Calculated properties

We ran transition-state theory on r2SCAN+rVV10 (no better than guessing on published processes) on the initial uptake of (cyclopentadienyl)trimethoxohafnium with no inhibitor on Cu with native oxide, represented by Cu$_{2}$O(100) bearing 5.6 bridging OH/nm², compared to a-SiO$_{2}$ bearing 4.1 OH/nm² (precursor gas at 10 Pa) (remark: this method missed its lab check on sticking probabilities; first steps on ideal surfaces, not a film's selectivity; one patch of a glass that a learned potential made; the slab has a lower form; this approach missed its lab check on selectivity) and found that its log₁₀ of the uptake-rate ratio of oxidized Cu to SiO$_{2}$ at 150 °C is 0.0, its log₁₀ of the uptake-rate ratio of oxidized Cu to SiO$_{2}$ at 250 °C is 0.0 and its log₁₀ of the uptake-rate ratio of oxidized Cu to SiO$_{2}$ at 350 °C is 0.5.